DFT results

Crystal	Symmetry	Theory	Result
monoclinic YNi3ZnAl	P2/m, monoclinic	r2SCAN	width of hyperbolic range 0.00 eV; mean interband ε2 from 800 to 2500 nm 33
monoclinic Cs2Cu3ThF12	C2, monoclinic	r2SCAN+U	calculated least direct gap 2.90 eV; calculated band gap with spin-orbit coupling 2.85 eV